Calculated properties

In2SeS (P-3m1, No. 164)
functional: PBE+D3(BJ)-ATM
V/N: 28 Å³/atom